Formula; Space group; Case; Method; Remark; Result
interstitial iridium impurity in amorphous hydrogenated silicon-rich nitride (SiN:H, 13% H); -; total cell charge 0, mean over cells of the lowest-energy site; DFT-r2SCAN; "this method missed its lab check; the glass is a bond-switching model; an electronic state is unsure"; nearest-neighbour distance from Ir 1.96 Å
Ti; P6_3/mmc; Ti-site Ir at the energy barrier top for 1/3[-12-10] shear on (10-10); DFT-r2SCAN; this method probably overstates the magnetism; "d_min(Ir–X) at the site nearest the fault plane, X = any neighboring atom 2.468 Å; dNN(Ir) far from the fault 2.732 Å"
iridium interstitial in amorphous AlN; -; total cell charge +2, mean over cells of the lowest-energy site; DFT-r2SCAN; "this method missed its lab check; a learned potential made the glass; charge or spin leaves the guest in some cells"; nearest-neighbour distance from Ir 2.01 Å
single added Ir atom in borophosphosilicate glass of composition B:P:Si = 3:2:14; -; total cell charge +3, mean over cells of the lowest-energy site; DFT-r2SCAN; "this method missed its lab check; the glass is a bond-switching model"; nearest-neighbour distance from Ir 1.98 Å
an extra Ir atom in amorphous GeO2; -; charge +2, mean over cells' lowest sites; DFT-r2SCAN; "this method missed its lab check; a learned potential made the glass"; nearest-neighbour distance from Ir 1.96 Å
an extra Ir atom in amorphous SiOCN with 11% H; -; charge 0, mean over cells' lowest sites; DFT-r2SCAN; "this method missed its lab check; the glass is a bond-switching model"; nearest-neighbour distance from Ir 1.85 Å